First-principles data

r²SCAN+rVV10 gives a surface Ru atom (bonded to O and 9 Ru, and to Pt of the adsorbate; 1.1 Å below the adsorbate-free surface's top heavy atom; one of 3 alike) beside intact adsorbed Pt(MeCp)Me3 on Ru(0001), with a quarter layer of O in hcp hollows (2×2) (coverage 0.99 per nm²) (remark: partly dissociated, with a bond stretched by over 18%) a r(Ru-O) of 2.04 Å, a shortest Ru–Ru bond length of 2.52 Å, a largest bonded Ru–Ru distance of 2.88 Å and a surface–adsorbate Ru–Pt bond length of 2.75 Å.